Simulation summary

Ir3Sn2Ti2 (R3m) by optB88-vdW → calculated band gap Eg 0.0 eV